- adsorbate-free β-Si$_{3}$N$_{4}$(0001), surface N atom (bonded to 2 Si, and to C of the adsorbate; 0.3 Å below the adsorbate-free surface's top heavy atom; one of 2 alike) beside intact adsorbed hexafluoroacetylacetone (enol), coverage 0.67 per nm²: PBEsol ΔSCF on r2SCAN+rVV10 geometries (remark: its lab check passed, but had no case like this; the surface is metastable, as it has a lower form; at best metastable, as a reacted form is lower) binding energy E$_{b}$ of the nitrogen 1s level with respect to the vacuum level of the surface without adsorbates (calibrated to one measured line) 403.72 eV, E$_{B}$(N 1s) − E$_{B}$(substrate N 1s) 0.91 eV
- pristine TiN (100) facet, surface N atom (bonded to 5 Ti, and to Al of the adsorbate; 0.1 Å below the adsorbate-free surface's top heavy atom) beside the adsorbed product of the step AlMe2* → AlMe* + Me* (earlier: AlMe3 monomer dissociates at its bond to Me), coverage 0.86 per nm²: r2SCAN ΔSCF on r2SCAN+rVV10 geometries (remark: its lab check passed, but had no case like this; the program warned about the relaxation's electronic state; the product may have lower forms) N 1s core-level binding energy relative to E$_{F}$ (calibrated against one experimental peak) 397.12 eV, E$_{B}$(N 1s) − E$_{B}$(substrate N 1s) -0.10 eV, N 1s XPS shift due to initial-state effects, measured from the substrate's own peak -0.12 eV, N 1s final-state shift vs. the substrate line 0.02 eV
- fluorinated monoclinic HfO2(001), with 7.6 bridging F per nm², N atom (bonded to N, and to Hf of the surface) of intact adsorbed N2, coverage 0.95 per nm²: HSE06 ΔSCF on r2SCAN+rVV10 geometries (remark: its lab check passed, but had no case like this; one of several forms of this termination; the surface is metastable, as it has a lower form; less sure, as electrons probably drifted into a level that the hole pulls down) binding energy E$_{b}$ of the nitrogen 1s level with respect to the vacuum level of the surface without adsorbates (calibrated to one measured line) 409.32 eV
- GaN(10$\bar{1}$0) surface with every topmost Ga capped by one NH$_{2}$ and every topmost N by one H, surface N atom (bonded to 2 H, and to C of the adsorbate; accepting an H bond from N, donating an H bond to N; 0.9 Å above the adsorbate-free surface's top heavy atom) beside reacted CO (turned into CH2NO (with NH2 from the slab, on Ga)), coverage 1.01 per nm²: r2SCAN ΔSCF on r2SCAN+rVV10 geometries (remark: its lab check passed, but had no case like this; other products may be lower) binding energy E$_{b}$ of the nitrogen 1s level with respect to the vacuum level of the surface without adsorbates (calibrated to one measured line) 403.69 eV, E$_{B}$(N 1s) − E$_{B}$(substrate N 1s) 2.62 eV, N 1s XPS shift due to initial-state effects, measured from the substrate's own peak 0.88 eV, N 1s final-state shift vs. the substrate line 1.74 eV
- silanol-terminated SiO$_{2}$ (α-cristobalite, (101) face) with 4.9 single ≡Si–OH sites per nm², N atom (in CuH3N2; bonded to H, N and Cu) of the adsorbed product of the step O-Cu(hfac)* + N2H4 → O-Cu(NHNH2)* + Hhfac (earlier: Cu(hfac)2 binds at O-H and loses hfac as Hhfac), coverage 0.61 per nm²: r2SCAN ΔSCF on r2SCAN+rVV10 geometries (remark: its lab check passed, but had no case like this; the product may have lower forms; less sure, as electrons probably drifted into a level that the hole pulls down; about the mean of a spin-split line) binding energy E$_{b}$ of the nitrogen 1s level with respect to the vacuum level of the surface without adsorbates (calibrated to one measured line) 406.00 eV
- AlN(10$\bar{1}$0) surface with every topmost Al capped by one NH$_{2}$ and every topmost N by one H, surface N atom (bonded to 3 Al, and to Al of the adsorbate; 1.7 Å below the adsorbate-free surface's top heavy atom) beside the adsorbed product of the step N-AlEt2* + N2H4 → N-AlEt(NHNH2)* + C2H6 (earlier: AlEt3 monomer binds at N-H and loses Et as C2H6), coverage 1.08 per nm²: HSE06 ΔSCF on r2SCAN+rVV10 geometries (remark: its lab check passed, but had no case like this; the product may have lower forms) binding energy E$_{b}$ of the nitrogen 1s level with respect to the vacuum level of the surface without adsorbates (calibrated to one measured line) 400.98 eV, E$_{B}$(N 1s) − E$_{B}$(substrate N 1s) 0.04 eV
- hydroxylated hexagonal La$_{2}$O$_{3}$(0001) (10.0 OH/nm²), N atom (bonded to 2 H and C, and to La of the surface; donating 2 H bonds to O) of intact adsorbed aniline, coverage 0.83 per nm²: PBEsol ΔSCF on r2SCAN+rVV10 geometries (remark: its lab check passed, but had no case like this; one of several forms of this termination; the surface is metastable, as it has a lower form; a bond of the surface opens; a little less sure, as it converged slowly) binding energy E$_{b}$ of the nitrogen 1s level with respect to the vacuum level of the surface without adsorbates (calibrated to one measured line) 403.23 eV